First-principles data

Langmuir–Hinshelwood step NH₃* + O* → NH₂* + OH* on the Si-terminated (10-11) plane of hexagonal-phase MoSi₂ by r²SCAN+rVV10//rev-vdW-DF2 (remark: the same calculation in rev-vdW-DF2 missed its lab check; a lower minimum lies just before the saddle) -> ΔE‡ from the separately adsorbed reactants 0.00 eV
the reaction TiBr* + H* → Ti* + HBr* on Si-terminated C54-TiSi2(111) by RPBE//rev-vdW-DF2 (remark: the top lies below the separated reactants or products) -> ΔE‡ from the separately adsorbed reactants 2.07 eV
Ru(0001) surface reaction step RuF₅(s) + Si(CH₃)₃(s) → RuF₄(s) + SiF(CH₃)₃(s), with (s) denoting an adsorbed surface species by RPBE//rev-vdW-DF2 (remark: a lower minimum lies just before the saddle; further bonds break past the saddle) -> ΔE‡ from the separately adsorbed reactants 0.68 eV
the reaction acac* + H2O* → Hacac* + OH* on Mo(110), Hacac: acetylacetone (enol), acac: acetylacetonate by r²SCAN+rVV10//rev-vdW-DF2 (remark: the same calculation in rev-vdW-DF2 missed its lab check) -> ΔE‡ from the separately adsorbed reactants 0.16 eV
NH₃* + O* → NH₂* + OH* on Rh(111) predosed to 9.9 O per nm², surface cell area 1.01 nm² by RPBE//rev-vdW-DF2 (remark: the layer rearranges into a higher form than its reference, and a lower one may exist; the search may have missed a lower arrangement of the layer) -> ΔE‡ from the separately adsorbed reactants 1.35 eV, reverse Ea relative to isolated adsorbed products 0.57 eV, change in transition-state energy from the clean surface, with both energies relative to the gas 1.83 eV
surface reaction CH₃CH₂C(O)CCHCHCH* + O* ⟶ CH₃CH₂C(O)CCHCHC* + OH* on the Co(0001) slab by rev-vdW-DF2 (remark: this method missed its lab check) -> ΔE‡ from the separately adsorbed reactants 1.18 eV
reaction Ir(acac)(CO)2* + O* → Ir(CH3C(O)CC(CH3)O)(CO)2* + OH* on Ir(211), acac: acetylacetonate by r²SCAN+rVV10//rev-vdW-DF2 (remark: the same calculation in rev-vdW-DF2 missed its lab check) -> ΔE‡ from the separately adsorbed reactants 2.29 eV
the reaction SiN(CH3)2* + H* → HN(CH3)2* + Si* on Ru/Si-terminated CsCl-type RuSi(110) by RPBE//rev-vdW-DF2 (remark: the saddle is only one stage's, and another may be higher; DFT didn't follow the whole path) -> ΔE‡ from the separately adsorbed reactants 1.82 eV
reaction Rh(Me-amd)(CO)2* + H* → Rh(CO)2* + HMe-amd* on Al/Rh-terminated RhAl(110), HMe-amd: N,N'-dimethylacetamidine, Me-amd: N,N'-dimethylacetamidinate by optB88-vdW//rev-vdW-DF2 (remark: the same calculation in rev-vdW-DF2 missed its lab check; the saddle is only one stage's, and another may be higher; DFT didn't follow the whole path) -> ΔE‡ from the separately adsorbed reactants 1.18 eV
the reaction SiF* + H* → HF* + Si* on Si-terminated MnP-type RhSi(011) (axes b < a < c) by optB88-vdW//rev-vdW-DF2 (remark: the same calculation in rev-vdW-DF2 missed its lab check) -> ΔE‡ from the separately adsorbed reactants 1.92 eV
AlI₃* + CuI* → AlI₄* + Cu* step on the (001) surface of θ-CuAl₂ with Al termination by optB88-vdW//rev-vdW-DF2 (remark: the same calculation in rev-vdW-DF2 missed its lab check; further bonds break past the saddle) -> ΔE‡ from the separately adsorbed reactants 0.93 eV
elementary step AlH(CH₃)₂* + TiBr₄* → AlH(CH₃)₂Br* + TiBr₃* on Al-terminated Al₃Ti(110) by r²SCAN+rVV10//rev-vdW-DF2 (remark: the same calculation in rev-vdW-DF2 missed its lab check; may include the slab's own magnetism; the program warned about an electronic state) -> ΔE‡ from the separately adsorbed reactants 0.33 eV
reaction Co(acac)* + H* → Co* + Hacac* on Al/Co-terminated CoAl(110), Hacac: acetylacetone (enol), acac: acetylacetonate by optB88-vdW//rev-vdW-DF2 (remark: the same calculation in rev-vdW-DF2 missed its lab check; the program warned about an electronic state; only an estimate, as no saddle converged) -> ΔE‡ from the separately adsorbed reactants 2.23 eV
elementary step Al(CH₃)₂Cl* + TaF₅* → Al(CH₃)₂ClF* + TaF₄* on Al-terminated Al₃Ta(110) by optB88-vdW//rev-vdW-DF2 (remark: the same calculation in rev-vdW-DF2 missed its lab check; further bonds break past the saddle) -> ΔE‡ from the separately adsorbed reactants 0.27 eV
reaction Ni(CH2CHCH2)(Cp)* + H* → Ni(CH2CHCH2)* + CpH* on Al/Ni-terminated NiAl(110) by r²SCAN+rVV10//rev-vdW-DF2 (remark: the same calculation in rev-vdW-DF2 missed its lab check; the path may rise further; only an estimate, as no saddle converged) -> ΔE‡ from the separately adsorbed reactants 1.92 eV
the reaction WCl5* + Zn* → WCl4* + ZnCl* on W(110) by rev-vdW-DF2 (remark: this method missed its lab check; only an estimate, as no saddle converged) -> ΔE‡ from the separately adsorbed reactants 0.03 eV